Calculated properties

With SevenNet-l3i5 (machine-learned potential), we obtain for La at the Hf position in Hf$_2$TiSe$_4$Te$_2$ [C2/m, No. 12] (site fraction 1/6) (remark: doubtful: it includes the strain energy of another functional's geometry) an energy of substitution of -0.38 eV.
With GGA-PBEsol, we obtain for Pt$_2$Ni$_3$Cu$_5$ [P$\bar{6}$m2, No. 187] a ΔH$_f$ of 0.02 eV atom⁻¹.
Calculations on a nanosheet of HfSHBr [R3m, No. 160] (1L nanosheet) with GLLB-SC yield a calculated minimum direct band gap of 3.875 eV.
With MACE-MPA-0 (machine-learned potential), we obtain for the (010) surface of KAlTi2O6 [C2/c] (11.4 Å film) a specific surface energy of 1.03 J/m^2.
Calculations on the (110) facet of Fe$_3$Co$_3$Pt$_2$Ni$_2$ [P4mm, No. 99] (5.9-Å-thick slab) with GGA-PBEsol yield a specific surface energy of 2.49 J/m^2.
With optB88-vdW, we obtain for the (0001) surface of PtPd3Bi8 [R-3] (3.9 Å film) a calculated VBM–CBM gap of 0.00 eV.
Calculations on Ge substituting for P in Tl3PO4 [P63] (1 in 4) with AM05 (remark: doubtful: it includes the strain energy of another functional's geometry) yield an energy of substitution of 4.80 eV.
With r²SCAN, we obtain for a neutral Ge vacancy (next to 1 C) in Ge3SiC [C2/m] (30-atom cell, from the pure elements) a defect formation energy of 1.65 eV.
Calculations on a neutral Ga vacancy (next to 3 As and 1 P) in InGa$_5$P$_3$As$_3$ [Pmm2, No. 25] (24-atom supercell, referenced to the pure elements) with GGA-PBEsol (remark: doubtful) yield a defect formation energy of 3.36 eV.
With TM, we obtain for Ba$_2$YFe$_3$O$_8$ [P4/mmm, No. 123] (remark: not the ground state) an electronic DOS in a window of about ±0.4 eV centered on the Fermi energy of 0.329 states/eV per atom, a near-E$_F$ spin polarization of -40.63 % and a largest atomic spin magnetic moment of 3.760 μB. Measurements on it find an ordered moment of 3.8 μB (for Fe, 10 K, neutron diffraction).
Calculations on Zr$_2$V$_3$Al [R$\bar{3}$m, No. 166] with r²SCAN yield a ΔH$_f$ of -0.12 eV atom⁻¹.
Calculations on Sc3MnNi6Cu6 [R3] with GGA-PBEsol yield an electronic DOS in a window of about ±0.4 eV centered on the Fermi energy of 0.562 states/eV per atom, a near-E$_F$ spin polarization of -6.40 %, a largest atomic spin magnetic moment of 3.285 μB and a ΔE$_{mix}$ vs. R32 Sc$_2$Ni$_3$Cu$_3$ and R32 Mn$_2$Ni$_3$Cu$_3$ of -5.714 meV per atom.
Calculations on a neutral Ir vacancy in Mg$_2$IrSi$_2$ [P4/mbm, No. 127] (40-atom supercell, referenced to the pure elements) with DFT-LDA yield a defect formation energy of 3.93 eV.
Calculations on Co$_4$RhNiAl$_6$ [Imm2, No. 44] with GGA-PBEsol yield a cell volume per atom of 11.7 Å³/atom.
With PET-MAD-S 1.6 (machine-learned potential), we obtain for SrLa$_3$MgIn$_3$ [R3m, No. 160] a bulk modulus K of 40 GPa.
Calculations on the (001) facet of CrPd$_3$Au [C2/c, No. 15] (6.8-Å-thick slab) with GGA-PBEsol (remark: not the ground state) yield an electronic DOS in a window of about ±0.2 eV centered on the Fermi energy of 1.211 states/eV per atom, a near-E$_F$ spin polarization of 58.78 % and a largest atomic spin magnetic moment of 3.429 μB.